Q: What does r2SCAN+rVV10 give for the reaction O-H* + Ir(MeCp)(chd) → O-Ir(chd)* + MeCpH (first ligand exchange; chd = 1,3-cyclohexadiene) on hydroxylated (101) surface of α-cristobalite SiO$_{2}$, 4.9 OH nm⁻², all single silanols (surface cell area 1.63 nm²)?
A: The H-C distance at the transition state (a bond that the reaction forms) is 1.15 Å, the Ir-O distance at the transition state (a bond that the reaction forms) is 3.40 Å, the O-H distance at the transition state (a bond that the reaction breaks) is 1.85 Å, the Ir-C distance at the transition state (a bond that the reaction breaks, shortest of 5) is 2.19 Å, the Ir-C distance at the transition state (a bond that the reaction breaks, longest of 5) is 2.40 Å and the lower bound on the transition state's imaginary frequency is 81 cm-1.

Task: estimate the r2SCAN+rVV10 result for the reaction Pt(MeCp)Me3 → C9H15Pt* + H* (dissociative adsorption) on bare Ru(0001) (1.01 nm² cell).
Answer: H-C distance at the transition state (a bond that the reaction breaks) 1.40 Å and lower bound on the transition state's imaginary frequency 828 cm-1

Q: What does r2SCAN+rVV10 give for the reaction O-H* + AlMe3 → O-AlMe2* + CH4 (AlMe3 = trimethylaluminium) on amorphous HfO$_{2}$ with 6.7 OH/nm² (1.19 nm² surface unit cell) (remark: one patch of a glass that a learned potential made)?
A: The H-C distance at the transition state (a bond that the reaction forms) is 1.40 Å, the Al-O distance at the transition state (a bond that the reaction forms) is 2.93 Å, the O-H distance at the transition state (a bond that the reaction breaks) is 1.23 Å, the Al-C distance at the transition state (a bond that the reaction breaks) is 2.14 Å, the lower bound on the transition state's imaginary frequency is 962 cm-1 and the zero-point correction to the transition-state energy (relative to the separated reactants) is -0.01 eV.

Q: What does r2SCAN+rVV10 give for the reaction Ru(dmbd)(CO)3 → C9H9O3Ru* + H* (dissociative adsorption; dmbd = 2,3-dimethylbutadiene) on clean Pt(111) (surface cell area 1.07 nm²) (remark: its electronic state is in doubt)?
A: The H-C distance at the transition state (a bond that the reaction breaks) is 1.47 Å and the lower bound on the transition state's imaginary frequency is 1002 cm-1.

Task: estimate the r2SCAN+rVV10 result for the reaction O-ZnEt* + H2O → O-Zn(OH)* + C2H6 (co-reactant's ligand exchange; following O-H* + ZnEt2 → O-ZnEt* + C2H6; the grafted Zn is bonded to one O and one OH of the surface) on wurtzite ZnO(0001) with a bridging hydroxyl coverage of 5.6 OH/nm² (surface cell area 1.08 nm²) (remark: the polar slab has an unscreened field).
Answer: H-C distance at the transition state (a bond that the reaction forms) 1.37 Å, Zn-O distance at the transition state (a bond that the reaction forms) 2.86 Å, O-H distance at the transition state (a bond that the reaction breaks) 1.31 Å, Zn-C distance at the transition state (a bond that the reaction breaks) 2.12 Å and lower bound on the transition state's imaginary frequency 1114 cm-1

Task: estimate the r2SCAN+rVV10 result for the reaction C5H5* + H* → CpH (ligand's removal by adsorbed hydrogen; following CpH → C5H5* + H*) on clean Rh(111) (surface cell area 0.99 nm²) (remark: r2SCAN+rVV10's magnetism here may be an artefact).
Answer: H-C distance at the transition state (a bond that the reaction forms) 1.49 Å, H-Rh distance at the transition state (a bond that the reaction breaks, shortest of 3) 2.62 Å, H-Rh distance at the transition state (a bond that the reaction breaks, longest of 3) 4.59 Å, C-Rh distance at the transition state (a bond that the reaction breaks, shortest of 5) 2.15 Å, C-Rh distance at the transition state (a bond that the reaction breaks, longest of 5) 3.00 Å and lower bound on the transition state's imaginary frequency 882 cm-1

Q: What does r2SCAN+rVV10 give for the reaction C5H14NSi* + H2O → SiMe3(NMe2) + OH* at a full inhibitor layer of (dimethylamino)trimethylsilane (bound by SiMe3(NMe2) → SiC5H14N* + ½ H2; 2.0 per nm²) on clean W(110) (1.48 nm² surface unit cell)?
A: The H-C distance at the transition state (a bond that the reaction forms) is 1.42 Å, the O-H distance at the transition state (a bond that the reaction breaks) is 1.21 Å, the C-W distance at the transition state (a bond that the reaction breaks, shorter of two) is 2.40 Å, the C-W distance at the transition state (a bond that the reaction breaks, longer of two) is 3.69 Å, the N-W distance at the transition state (a bond that the reaction breaks) is 2.46 Å and the lower bound on the transition state's imaginary frequency is 1168 cm-1.

Q: What does r2SCAN+rVV10 give for the reaction O-H* + O-Co(C5H5)* → (O)2Co* + CpH (later ligand exchange; following O-H* + CoCp2 → O-Co(C5H5)* + CpH; the grafted Co is bonded to one O and two OH of the surface) on hydroxylated α-Al$_{2}$O$_{3}$ substrate, (0001) face, bridging OH site density 15.3 nm⁻² (surface cell area 1.37 nm²) (remark: the reference surface isn't in its lowest form; the surface rearranged as it relaxed)?
A: The H-C distance at the transition state (a bond that the reaction forms) is 1.30 Å, the O-H distance at the transition state (a bond that the reaction breaks) is 1.41 Å, the Co-C distance at the transition state (a bond that the reaction breaks, shortest of 5) is 2.14 Å, the Co-C distance at the transition state (a bond that the reaction breaks, longest of 5) is 3.22 Å and the lower bound on the transition state's imaginary frequency is 1062 cm-1.

Q: What does r2SCAN+rVV10 give for the reaction N-H* + Mo(cht)(CO)3 → N-Mo(CO)3(cht·H)* (Mo(cht)(CO)3 = tricarbonyl(cycloheptatriene)molybdenum) on amorphous Si$_{3}$N$_{4}$ with 4.3×10¹⁴ cm⁻² NH$_{2}$ and 4.3×10¹⁴ cm⁻² NH (1.16 nm² surface unit cell) (remark: one patch of a glass that a learned potential made; the slab has a lower form)?
A: The H-C distance at the transition state (a bond that the reaction forms) is 1.34 Å, the Mo-N distance at the transition state (a bond that the reaction forms) is 2.31 Å, the N-H distance at the transition state (a bond that the reaction breaks) is 1.51 Å and the lower bound on the transition state's imaginary frequency is 1171 cm-1.

Q: What does r2SCAN+rVV10 give for the reaction O-H* + AlMe2(OiPr) → O-AlMe(OiPr)* + CH4 (first ligand exchange) on hydroxylated (0001) slab of hexagonal La$_{2}$O$_{3}$ bearing 10.0 OH per square nanometer of surface (surface cell area 1.20 nm²)?
A: The H-C distance at the transition state (a bond that the reaction forms) is 1.62 Å, the Al-O distance at the transition state (a bond that the reaction forms) is 1.85 Å, the O-H distance at the transition state (a bond that the reaction breaks) is 1.07 Å, the Al-C distance at the transition state (a bond that the reaction breaks) is 2.40 Å and the lower bound on the transition state's imaginary frequency is 387 cm-1.

Q: What does r2SCAN+rVV10 give for the reaction O-H* + InMe3 → O-InMe2* + CH4 (first ligand exchange) on hydroxylated monoclinic ZrO2(-111), with 4.5 bridging OH per nm² (1.33 nm² cell)?
A: The H-C distance at the transition state (a bond that the reaction forms) is 1.39 Å, the In-O distance at the transition state (a bond that the reaction forms) is 3.16 Å, the O-H distance at the transition state (a bond that the reaction breaks) is 1.25 Å, the In-C distance at the transition state (a bond that the reaction breaks) is 2.41 Å and the lower bound on the transition state's imaginary frequency is 1142 cm-1.